Simulation summary

Task: estimate the HSE06 result for the Cu₂HgSiTeS₃ (111̄) surface [Cm, No. 8] (top layer half a plane of Hg, then S, from the bulk band edges).
Answer: conduction band minimum below the vacuum level 4.08 eV

Q: What does r2SCAN give for the Sc₂IrO₆ (100) surface [P4₂/mnm, No. 136] (top layer O, then 2 O, from the bulk band edges)?
A: The conduction band minimum below the vacuum level is 6.82 eV.